DFT results

According to DFT (r2SCAN), SrPdZn₄ intermetallic [Pmma] has a width of the energy range where the principal components of Re ε differ in sign of 0.00 eV and a mean imaginary part of the interband dielectric function from 800 to 2500 nm of 44.
At the r2SCAN+U level, NaTlPuBr6 [P-31c] shows a formation energy per atom of -1.51 eV atom⁻¹.
According to DFT (r2SCAN), YFeGe3 [Cmmm] has a mean atomic volume of 18.6 Å3/atom.
According to DFT (r2SCAN), Zr₃CSe₃ [P2₁/m] has an ε′(633 nm) of 5.8 and a dielectric loss factor ε″ at 633 nm wavelength of 9.1.
According to DFT (r2SCAN), CeNiBeP2 [I-4m2] has a calculated E_gap of 0.00 eV.
According to DFT (r2SCAN), Zr₅InBi₃ intermetallic [P6₃/mcm] has a volume-normalized absorption cross section of a small nanosphere in water (400–700 nm) of 15 μm²/μm³ and a volume-normalized absorption cross section of a small nanosphere in water (700–1350 nm) of 4.8 μm²/μm³.
At the DFT (r2SCAN) level, imiterite (Ag2HgS2) [P21/c] shows an electron effective mass for density of states calculations of 0.19 m_e, a N_c at room temperature of 2e+18 cm⁻³, an energy offset of the second conduction band from the first of 1.69 eV, an effective mass of a hole (m*_h) of 1.3 m_e, a DOS effective mass m*_DOS (holes) of 2.2 m_e and an effective density of states in the valence band at room temperature of 7.9e+19 cm⁻³.
According to r2SCAN+rVV10, Ba2AgAuSb2 [P-6m2] has a Ba 5d partial density of states at the Fermi level per eV per Ba atom of 0.005, an Ag 4d partial density of states at the Fermi level per eV per Ag atom of 0.004, an Au 5d partial density of states at the Fermi level per eV per Au atom of 0.007, a Sb 5s partial density of states at the Fermi level per eV per Sb atom of 0.001 and a Sb 5p partial density of states at the Fermi level per eV per Sb atom of 0.025.
According to DFT (r2SCAN), NdNiAl₄ intermetallic [Cmcm] (remark: metallic, and in good metals electrons carry most of the heat) has a B/G ratio of 1.44, a P-wave velocity V_P of 6.11 km/s, a transverse sound velocity of 3.67 km/s, a mean acoustic wave velocity of 4.06 km/s, a Debye temp. of 464 K and an amorphous limit of the lattice thermal conductivity of 1.1 W/m·K.
According to r2SCAN+rVV10, C₂₁H₁₅NO₈ [P1] has a 2p-projected electron count per C site in the occupied bands of 2.6, a centroid of the occupied C 2p PDOS (E_VBM = 0) of -4.81 eV, a 1s-projected electron count per H site in the occupied bands of 0.6, a centroid of the occupied H 1s PDOS (E_VBM = 0) of -6.13 eV, a 2p-projected electron count per O site in the occupied bands of 4.7 and a centroid of the occupied O 2p PDOS (E_VBM = 0) of -3.53 eV.
At the DFT (r2SCAN) level, Ta2Ni3Zn [P63/mmc] shows a width of the energy range where the principal components of Re ε differ in sign of 0.00 eV and a mean imaginary part of the interband dielectric function from 800 to 2500 nm of 62.
At the DFT (r2SCAN) level, CaYPt intermetallic [Pnma] shows a ρλ figure of merit along the worst transport axis of 33.8 ×10⁻¹⁶ Ω m².
According to DFT (r2SCAN), LaSr₂SbO₆ [R3̄] has an elastic stiffness constant C15 of -5.0 GPa.
At the DFT (r2SCAN) level, Ca₅Y intermetallic [P2/m] shows a nearest-neighbour Ca–Y distance of 3.77 Å and a NN Ca–Ca separation of 3.80 Å.
According to DFT (r2SCAN), the 193Ir Mössbauer spectrum of Rh₅Ir₄ intermetallic [I4/mmm] has an isomeric shift of iridium referred to Ir metal of 0.48 mm/s.
At the r2SCAN+rVV10 level, Rb₃Dy₃PaS₈ (rubidium dysprosium protactinium sulfide) [R3̄m] shows a non-4f contribution to the total magnetic moment of 0.00 μB per formula unit.